Computed values

[PBEsol] SrGe2 (strontium digermanide) (P-3m1), (11-20) face, film thickness 4.1 Å: theoretical band gap = 0.00 eV
[rSCAN] wurtzite carborundum, (10-10) face, hydrogen-terminated film, 8.0 Å thick: theoretical band gap = 3.39 eV [measured: bulk SiC (2H, P63mc): band gap = 3.3 eV (298 K, indirect, approximate)]